| Crystal | System | Functional | Remark | Ratio of the out-of-plane polarization in the middle of the film to that of the bulk [%] |
|---|---|---|---|---|
| a shorted capacitor of wurtzite Zn0.67Mg0.33O (0001) between Al-ended IrAl(001) electrodes | 8 cation planes thick, ordered alloy with zigzag chains of the rarer cation, CsCl-type IrAl strained to fit the film, single domain | r²SCAN+rVV10 | not checked against measurements; the electrode is strained by up to 6.2%; an interface reacted; a band edge is near the Fermi level in r2SCAN+rVV10, so carriers may spill into the film | 102 |
| ferroelectric o-phase (Pca21) ZrO2 (001) layer between two grounded Ti-terminated TiN (111) contacts | 8 cation planes thick, rock-salt TiN strained to fit the film, abrupt single-domain model, polarization counted from cubic fluorite, with 1/2 O removed and 1/2 F added for each outermost cation at its top interface, polarized away from the top interface | r²SCAN+rVV10 | not checked against measurements; a band edge is near the Fermi level in r2SCAN+rVV10, so carriers may spill into the film | 88 |
| short-circuited Ru(0001)/Hf0.5Zr0.5O2(111)/Ru(0001) capacitor with a polar Pca2_1 film | 6 cation planes thick, ordered alloy, hcp Ru strained to fit the film, abrupt single-domain model, polarization counted from cubic fluorite, with Zr in place of all the outermost cations at its top interface, polarized toward the top interface | r²SCAN+rVV10 | not checked against measurements | 111 |